Crystal & System & Theory & Remark & Result \\
\hline
a-InGaZnO (In:Ga:Zn = 4:1:1) & In atom (bonded to 5 O; to 6 O without the defect; 2.53 Å from the defect) at an O vacancy (charge +2; the missing O was bonded to 2 In, 1 Ga and 1 Zn; nearest metals Ga at 2.3 Å, In at 2.3 Å, In at 2.5 Å, Zn at 2.7 Å and In at 3.6 Å) & LAK on r2SCAN geometries & such values missed their lab check, which had only other elements; a learned potential made the glass; includes a lasting rearrangement of the glass & quadrupole coupling constant C_Q of ¹¹⁵In 169 MHz \\
aqueous cleavage of the Si-O bond of SiF3-OAs(OH)2 (a cluster model of arsenic-doped oxide) by water (helped by H3PO4) & explicit solvation by 3 further H2O, 1 mol dm⁻³ etchant, by an associative mechanism & ωB97M-V/SMD//B3LYP-D4 & this method missed its lab check & electronic part (gas phase) of the Gibbs activation barrier at 25 °C -5.4 kJ mol⁻¹; continuum solvation contribution to the Gibbs energy of activation at 25 °C -18.0 kJ mol⁻¹; ZPE part of the Gibbs barrier (25 °C) -0.3 kJ mol⁻¹; finite-temperature enthalpy correction to the Gibbs free energy barrier (without ZPVE) at 25 °C -5.6 kJ mol⁻¹; entropic contribution (−TΔS‡) to the Gibbs free energy of activation at 25 °C 69.3 kJ mol⁻¹ \\
clean α-Al$_{2}$O$_{3}$(0001) & C atom (bonded to 3 H and C; one of 4 alike) of intact adsorbed SiH3(NiPr2), adsorbate coverage of 0.73 per nm² & r2SCAN on r2SCAN+rVV10 geometries & at best metastable, as a reacted form is lower & ground-state q$_{Bader}$(C) -0.01 e; C Bader charge (core-hole state, incl. hole charge) -1.11 e; gain in QTAIM electron population of the adsorbate due to the core hole (exaggerates the charge transfer) 0.08; spread of initial-state C 1s binding-energy shifts over like sites (maximum minus minimum) 0.31 eV \\
splitting of chemisorbed MoO$_{2}$Cl into adsorbed MoO$_{2}$ and a chlorine adatom on Si-terminated MoSi$_{2}$(112) with the tetragonal structure & - & RPBE//rev-vdW-DF2 & the surface itself rearranges & energy barrier for the surface reaction from the adsorbed initial state 0.38 eV \\
H/C54-TiSi$_{2}$(111) adlayer system with atomic H on the Si termination & cell cross-section 1.36 nm^2 & r2SCAN+rVV10//rev-vdW-DF2 & not checked against measurements; the surface itself rearranges; lies above a mixture of thinner and denser layers in rev-vdW-DF2 & ΔE$_{f}$ per adsorbate at 6.6 nm^-2 vs. H$_{2}$(g), mean -0.23 eV; ΔE$_{f}$ per adsorbate at 8.8 nm^-2 vs. H$_{2}$(g), mean -0.19 eV; ΔE$_{f}$ per adsorbate at 11.0 nm^-2 vs. H$_{2}$(g), mean -0.18 eV \\
N occupying the oxygen site in a-In$_{2}$O$_{3}$ & n-type limit (E$_{F}$ at the CBM), references ½N$_{2}$ and ½O$_{2}$ & HSE06 & a learned potential made the glass; not checked against measurements, and a related check on crystals missed; a single hole may be bound too weakly & formation energy spread (1σ) over sites at charge 0 0.28 eV \\
diamond cubic silicon & Sn$_\text{Si}$–Fe$_\text{i}$ center, charge +1, spin 3/2, about C2v symmetry, nucleus: Sn with 4 Si at 2.53 to 2.61 Å and 1 Fe at 2.76 Å, part of the defect, 2.76 Å from the atom with the most spin & r2SCAN on HSE06 geometries & the isotropic part lacks core polarization & ¹¹⁹Sn isotropic hyperfine parameter -37.1 MHz; anisotropic part (A∥ − a)/2 of the ¹¹⁹Sn hyperfine interaction -30.9 MHz \\
amorphous In-Ga-Zn oxide (In:Ga:Zn = 1:1:2) & O atom (neighbours Ga at 1.89 Å (which has 4 O), Zn at 1.97 Å (4 O), Zn at 2.01 Å (4 O), Zn at 2.04 Å (4 O); 2.21 Å from the defect) at an O vacancy (charge +2; the missing O was bonded to 2 Ga and 1 Zn; nearest metals Ga at 1.7 Å, Zn at 1.9 Å, Ga at 1.9 Å, Zn at 3.3 Å and In at 3.3 Å), 1 eV broadening, energy scale calibrated to ZnO's measured peak & r2SCAN with half a core hole & not checked against measurements; a learned potential made the glass; the structure isn't a minimum in HSE06; includes a lasting rearrangement of the glass & O K-edge XAS peak cross-section (1st of 3 peaks) 1.45 Mb; O K-edge absorption cross section at the 2nd of 3 peaks 1.28 Mb; O K-edge absorption cross section at the 3rd of 3 peaks 0.46 Mb \\